formula & symmetry & functional & net magnetization [μB/atom] \\
\hline
beta-NiZn & Pm-3m & r²SCAN & 0.10 \\
CaAuF$_{7}$ & P$\bar{1}$, triclinic & PBE & 0.00 \\